Simulation summary

Q: What does LAK give for SrPbTi₂O₆ in No. 123?
A: The volume is 12.4 A^3/atom.

Q: What does DFT-PBEsol give for L12 Pt3Ag in Pm-3m (+1.5% biaxial strain in the (110) plane, other dimensions held) (remark: doubtful)?
A: The mean Fermi speed is 3.876 10⁵ m/s.

Q: What does DFT-PBEsol give for an isolated sheet of NbW₂S₆ (isotropic in-plane strain of +2%)?
A: The average DOS within approximately ±0.2 eV of the Fermi level is 0.294 states/eV per atom, the elastic strain energy is 11.31 meV/atom and the average in-plane stress σ_2D (+ tensile, − compressive) is 3.086 N/m.

Q: What does SevenNet-l3i5 (machine-learned potential) give for FeRuCo₆Si₈ in No. 146 (remark: without LO-TO splitting)?
A: The highest phonon wavenumber at q = 0 (without LO–TO splitting) is 435 cm-1.

Q: What does DFT-PBE give for ScBi₂FeO₆ in No. 146?
A: The volume is 13.6 A^3/atom.

Task: estimate the SevenNet-l3i5 (machine-learned potential) result for InGaAl4P6 in C222 (-1.5% uniaxial strain along [010]).
Answer: elastic strain energy 1.028 meV/atom and applied uniaxial stress (σ > 0 for tension) -0.999 GPa

Task: estimate the DFT-PBE result for Si₇C in No. 215.
Answer: crystallographic density D_x 2.461 g/cm3, avg. NN distance r_NN 2.142 Å, a 5.202 Å and average distance from the C site to its 4 nearest neighbors 2.024 Å

Q: What does PET-OMAD-S (machine-learned potential) give for Hf₂Zr₃TaN₆ in No. 156?
A: The volume is 11.4 A^3/atom.

Q: What does r²SCAN+rVV10 give for SnZnO2 in R3m (remark: doubtful: it includes the strain energy of another functional's geometry)?
A: The formation enthalpy is -1.27 eV per atom.

Q: What does MS2 give for ordered GeS₀.₂₅Se₀.₅Te₀.₂₅ in No. 6?
A: The harmonic mean of the directional hole effective masses is 0.319 m_0.

Task: estimate the DFT (LDA) result for Ni₃CoAl₆ in No. 156 (keeping the Ru₃CoAl₆ lattice).
Answer: theoretical band gap E_g 0.00 eV

Task: estimate the DFT (LDA) result for 1T-TiTe₂ (remark: doubtful).
Answer: c-axis Drude plasma frequency 2.431 eV